{"formula": "OH-terminated α-cristobalite SiO2(101), 4.9 single SiOH/nm²", "case": "reaction O-H* + SiH(NMe2)3 → O-Si(NMe2)3* + H2 (first ligand exchange), 1.63 nm² cell", "xc": "RPBE//r2SCAN+rVV10", "remark": "not checked against measurements", "adsorption energy before reaction (negative if bound) [eV]": 0.31, "ΔE_rxn from the separated reactants to the separated products [eV]": -0.55, "reaction energy excluding product desorption (separated reactants to adsorbed products) [eV]": -0.55, "product desorption energy [eV]": 0.00}
{"formula": "hydrogen-passivated (2×1) reconstruction of the silicon (001) surface, outside the reaction site", "case": "reaction SiH3CH3(g) → SiH2CH3* + H* (dissociative adsorption) at the two atoms of one dimer (bare Si and bare Si), 2.36 nm² cell", "xc": "rev-vdW-DF2//r2SCAN+rVV10", "remark": "not checked against measurements", "adsorption energy before reaction (negative if bound) [eV]": -0.45, "overall reaction energy, from the separated reactants to the product [eV]": -2.22}
{"formula": "Si0.5Ge0.5(100) 2×1 with a single F bonded to each dimer atom", "case": "etch step (*Ge)2(*SiF)GeF + HF(g) → (*Ge)2GeF2 + *SiHF (HF breaking the Ge-Si dimer bond), 1.22 nm² cell", "xc": "HSE06-D3(BJ)//r2SCAN+rVV10", "remark": "not checked against measurements; one random arrangement of the alloy", "adsorption energy before reaction (negative if bound) [eV]": -0.33, "reaction energy ΔE_r from the isolated reactants to the product [eV]": -0.64}